According to DFT-HSE06, MnCoPtNi in Pmmm, #47 (biaxial ε∥ = -0.75%, (001) plane) (remark: without LO-TO splitting) has a maximum zone-center phonon frequency (no LO-TO splitting) of 256 1/cm.
According to HISS, diniobium nitride in R-3m, #166 (remark: without LO-TO splitting) has a maximum zone-center phonon frequency (no LO-TO splitting) of 566 1/cm.
At the DFT-PBEsol level, silver aluminum sulfide in P3m1, #156 (biaxial ε∥ = +3%, (0001) plane) (remark: without LO-TO splitting) shows a maximum zone-center phonon frequency (no LO-TO splitting) of 418 1/cm.
According to PET-MAD-S 1.6 (machine-learned potential), CdZnSn in P6_3mc, #186 (remark: without LO-TO splitting) has a maximum zone-center phonon frequency (no LO-TO splitting) of 155 1/cm.